Computed values

Fe₄DyBaO₇ (P1) by r2SCAN+U → mean atomic volume 14 Å³/atom
SnErTlCl₆ (P312) by r2SCAN+rVV10 → mean atomic volume 32 Å³/atom
RbY2CuTe4 (Cmcm) by r2SCAN+rVV10 → mean atomic volume 32 Å³/atom
V₂FeNaO₇ (C2) by r2SCAN+U → mean atomic volume 13 Å³/atom
AgGaAl (C2/m) by r2SCAN → mean atomic volume 17 Å³/atom
Ni2VS4 (Imma) by r2SCAN → mean atomic volume 16 Å³/atom